crystal	space group	system	functional	result
YAu₂Ge₂	No. 139	-	WC	density of states within about 0.2 eV of the Fermi level 0.261 states/eV per atom
NbMo₅	No. 65	-	LDA (VWN)	density of states within about 0.2 eV of the Fermi level 0.553 states/eV per atom
Nb₅Mo	No. 123	-	vdW-DF2	density of states within about 0.2 eV of the Fermi level 1.324 states/eV per atom
AgHfZn₄	No. 191	-	rMS-RPBEl	density of states within about 0.2 eV of the Fermi level 0.384 states/eV per atom
half-Heusler MgPdSb	F-43m	-	PBEsol	density of states within about 0.2 eV of the Fermi level 0.409 states/eV per atom; mean Fermi velocity 8.201 10⁵ m/s; Drude plasma energy (mean over directions) 6.207 eV; resistivity times mean free path, ρλ (mean over directions) 11.31 10⁻¹⁶ Ω m²
BaCuAl2	R-3m	on the lattice of BaPtAl2	HSE06	density of states within about 0.2 eV of the Fermi level 0.641 states/eV per atom; mean Fermi velocity 4.751 10⁵ m/s
TiTe₃	No. 11	pressure: 4 GPa	r2SCAN+D3(BJ)	density of states within about 0.2 eV of the Fermi level 0.331 states/eV per atom
Zr₂TiCu	No. 123	+2% equibiaxial strain in (100)	TASK	density of states within about 0.2 eV of the Fermi level 0.679 states/eV per atom; mean Fermi velocity 2.983 10⁵ m/s
VSb₂	No. 140	-2% equibiaxial strain in (110)	LDA	density of states within about 0.2 eV of the Fermi level 0.786 states/eV per atom; energy relative to the unstrained cell 12.46 meV/atom; mean in-plane stress, positive in tension -5.491 GPa
Nb₄AuC₂S	No. 187	-	HSE06	density of states within about 0.2 eV of the Fermi level 0.272 states/eV per atom
Nb₂Pt	No. 129	-	r2SCAN	density of states within about 0.2 eV of the Fermi level 0.770 states/eV per atom
YGeBi	No. 63	-	HSE06	density of states within about 0.2 eV of the Fermi level 0.326 states/eV per atom